Calculated properties

According to r2SCAN+rVV10 and r2SCAN, YBiSe3 (R3m) (remark: signs depend on the cell's orientation) has a piezoelectric strain coefficient (d15) of 10.5 pC/N, a piezoelectric strain coefficient (d22) of 9.0 pC/N, a piezoelectric strain coefficient (d31) of 1.9 pC/N and a piezoelectric strain coefficient (d33) of 12.5 pC/N.